Computed values

Calculations on cubic Sn₂CdIn (space group Fm3̄m, cubic) with PET-OMAD-S (machine-learned potential) yield a second-order elastic constant C11 of 44.00 GPa, a second-order elastic constant C12 of 54.55 GPa and a second-order elastic constant C44 of 6.68 GPa.

Calculations on cubic SnPb (space group Fm3̄m, cubic) with PET-OMat-S (machine-learned potential) yield a second-order elastic constant C11 of 87.16 GPa, a second-order elastic constant C12 of 15.33 GPa and a second-order elastic constant C44 of -0.19 GPa.

With PBE+D3(BJ), we obtain for rhombohedral AgYF₂I₂ (space group R3m, rhombohedral) (remark: doubtful: the cell is unstable against strain in DFT) a second-order elastic constant C11 of 13.59 GPa, a second-order elastic constant C12 of 37.99 GPa, a second-order elastic constant C13 of 8.02 GPa, a second-order elastic constant C33 of 22.22 GPa and a second-order elastic constant C44 of -3.50 GPa.

Calculations on 2H-CuInO₂ with DFT-PBEsol (remark: doubtful) yield a second-order elastic constant C11 of 179.0 GPa, a second-order elastic constant C12 of 77.99 GPa, a Poisson's ratio (Hill) of 0.376 and an isotropic aggregate VP of 5.364 km/s.

Calculations on cubic LiCaGa₂ (space group F4̄3m, cubic) with PET-MAD-S 1.6 (machine-learned potential) yield a second-order elastic constant C11 of 64.84 GPa, a second-order elastic constant C12 of 39.49 GPa and a second-order elastic constant C44 of -5.74 GPa.

Calculations on tetragonal SrCoAsO₂ (space group P4/mmm, tetragonal) with PET-OMat-S (machine-learned potential) yield a second-order elastic constant C11 of 103.7 GPa, a second-order elastic constant C12 of 105.8 GPa, a second-order elastic constant C13 of 38.80 GPa, a second-order elastic constant C33 of 155.3 GPa and a second-order elastic constant C44 of -34.37 GPa.

With MACE-MPA-0 (machine-learned potential), we obtain for trigonal NbSiC₂ (space group P3m1, trigonal) a second-order elastic constant C11 of 240.7 GPa, a second-order elastic constant C12 of 113.2 GPa, a second-order elastic constant C13 of 104.8 GPa, a second-order elastic constant C33 of 245.7 GPa and a second-order elastic constant C44 of -45.72 GPa.

With SevenNet-l3i5+D3(BJ) (machine-learned potential), we obtain for α-Mg₃Sb₂ (same cell size and shape as Mg₃Bi₂) a second-order elastic constant C11 of 45.49 GPa, a second-order elastic constant C12 of 30.55 GPa, a second-order elastic constant C13 of 18.37 GPa, a second-order elastic constant C33 of 60.37 GPa and a second-order elastic constant C44 of 7.79 GPa.